Simulation summary

[r²SCAN+rVV10] amorphous Si29.7Zr3.7O66.7 (remark: a learned potential made the glass; the cells have voids): harmonic heat capacity (500 K) = 0.883 J/(g K), harmonic heat capacity (600 K) = 0.940 J/(g K)
[r²SCAN] amorphous iron-cobalt-boron (52 at.% Fe, 34 at.% Co and 14 at.% B) (remark: a learned potential made the glass): harmonic heat capacity (100 K) = 0.235 J/(g K), harmonic heat capacity (150 K) = 0.329 J/(g K), harmonic heat capacity (200 K) = 0.382 J/(g K), harmonic heat capacity (250 K) = 0.414 J/(g K), harmonic heat capacity (300 K) = 0.435 J/(g K), harmonic heat capacity (400 K) = 0.458 J/(g K)
[r²SCAN+rVV10] amorphous Al19Hf17.5O63.5 (remark: a learned potential made the glass): density = 6.742 g/cm³, Young's modulus = 159.952 GPa, mean coordination of the cations = 5.511, mean bond length = 1.979 Å, formation energy = -3.480 eV/atom
[r²SCAN+rVV10] amorphous germanium-arsenic-selenium (15 at.% Ge, 18 at.% As and 67 at.% Se) (remark: a learned potential made the glass; this method failed its lab check; its conductivities tend to be low): Allen-Feldman thermal conductivity at 300 K = 0.141 W/(m K), thermal diffusivity at 300 K = 0.108 mm²/s
[r²SCAN] amorphous Fe69Ga19P12 (remark: a learned potential made the glass; some cells are partly ordered; this method failed its lab check): vibrational thermal conductivity at 300 K = 0.83 W/(m K)
[HSE06] amorphous ZnSnO3, copper interstitial (Cu_{i}) (remark: this method failed its lab check; a learned potential made the glass): standard deviation over sites of the transition level above valence band (+3/+2) = 0.18 eV, standard deviation over sites of the transition level above valence band (+2/+1) = 0.23 eV
[r²SCAN+rVV10] amorphous germanium-antimony-selenium-sulfur (12 at.% Ge, 22 at.% Sb, 13 at.% Se and 53 at.% S) (remark: a learned potential made the glass; this method failed its lab check; its conductivities tend to be low): Allen-Feldman thermal conductivity at 300 K = 0.162 W/(m K), thermal diffusivity at 300 K = 0.121 mm²/s
[r²SCAN+rVV10] amorphous Ti30.7Hf2.7O66.7 (remark: a learned potential made the glass): harmonic heat capacity (100 K) = 0.215 J/(g K), harmonic heat capacity (150 K) = 0.351 J/(g K), harmonic heat capacity (200 K) = 0.460 J/(g K), harmonic heat capacity (250 K) = 0.542 J/(g K), harmonic heat capacity (300 K) = 0.603 J/(g K), harmonic heat capacity (400 K) = 0.682 J/(g K)
[r²SCAN] amorphous Al25.5Ta6.9Si4O63.6 (remark: a learned potential made the glass): formation energy = -3.048 eV/atom
[r²SCAN with HSE06's shift] amorphous germanium-arsenic-tellurium-selenium (29 at.% Ge, 26 at.% As, 15 at.% Te and 30 at.% Se) (remark: a learned potential made the glass; this method failed a lab check: Tauc gap, between like materials): computed Tauc gap = 0.904 eV
[r²SCAN+rVV10] amorphous Zr60W40 oxide (remark: a learned potential made the glass; this method failed its lab check; its conductivities tend to be low): Allen-Feldman thermal conductivity (600 K) = 0.857 W/(m K)
[r²SCAN+rVV10] amorphous Si26.1La8.7O65.2 (remark: a learned potential made the glass): electronic dielectric constant = 2.69, static dielectric constant = 8.20